formula	case	functional	remark	O 1s core-level binding energy shift relative to the O average in the defect-free film [eV]
underdense amorphous InGaZnO4 of density 5.24 g/cm³	O atom (neighbours Ga at 1.90 Å (which has 4 O), Ga at 1.93 Å (5 O), In at 2.06 Å (4 O); 2.32 Å from the defect) at an O vacancy (charge +2; the missing O was bonded to 1 In, 1 Ga and 1 Zn; nearest metals Ga at 2.1 Å, In at 2.4 Å, Zn at 2.4 Å, Zn at 2.8 Å and In at 3.2 Å)	r²SCAN ΔSCF	not checked against measurements; a learned potential made the glass; without the cell's charged background, about 0.2 eV higher per unit of positive charge	0.42